Simulation summary

Crystal & Symmetry & System & Theory & Formation energy with Fermi level in mid gap [eV] \\
\hline
AlGaZnO$_4$ & Imma & silicon at the gallium position, under the most favorable growth conditions for the defect & r²SCAN with HSE06 band edges & -0.44 \\